First-principles data

According to DFT-r2SCAN, NaBaNbTcO6 (F-43m) has a formation energy of -2.6 eV per atom.
According to DFT-r2SCAN, Y2AgGa3 (#156) has a formation energy of -0.6 eV per atom.
According to DFT-r2SCAN, RhSn4 (#142) has a formation energy of -0.2 eV per atom.
At the r2SCAN+U level, NaNiFeF7 (#74) shows a formation energy of -2.4 eV per atom.
At the r2SCAN+U level, Cs3V2F9 (#40) shows a formation energy of -3.2 eV per atom.
At the DFT-r2SCAN level, InAlSnCl6 (#1) shows a formation energy of -1.4 eV per atom.
According to DFT-r2SCAN, WNi2Ir (#63) has a formation energy of -0.2 eV per atom.
At the DFT-r2SCAN level, La4Ga9Ge (#38) shows a formation energy of -0.7 eV per atom.
According to r2SCAN+rVV10, MnFeRhCl6 (Pnn2) has a formation energy of -1.1 eV per atom.
At the DFT-PBE level, LiCaBi (#216) shows a formation energy of -0.7 eV per atom.
According to DFT-PBE, HBSO5 (#24) has a formation energy of -1.4 eV per atom.
According to DFT-PBE, HoRhGa2 (#63) has a formation energy of -0.8 eV per atom.
According to DFT-PBE, LiLuPtSn (#216) has a formation energy of -0.9 eV per atom.
According to DFT-r2SCAN, MoGa4 (#216) has a formation energy of 0.0 eV per atom.
At the r2SCAN+rVV10 level, Hf3Pt3Sb4 (#220) shows a formation energy of -0.8 eV per atom.
At the DFT-r2SCAN level, Na6VH8 (#225) shows a formation energy of -0.3 eV per atom.